Calculated properties

When Pr$_{3}$Tb$_{3}$Al$_{2}$Br$_{6}$ [Fmmm] is calculated with vdW-DF2 (remark: 4f moments left out), the net magnetic moment μ is 0.0 μB/atom.

When Ti$_{3}$PtC$_{2}$ [P6$_{3}$/mmc] is calculated with PBEsol, the net magnetic moment μ is 0.0 μB/atom.

When Y$_{8}$Al$_{3}$AsO$_{19}$ [P2$_{1}$] is calculated with r2SCAN, the net magnetic moment μ is 0.0 μB/atom.

We ran r2SCAN+rVV10 on LiZn$_{2}$PSe [R3m] and found that its net magnetic moment μ is 0.0 μB/atom.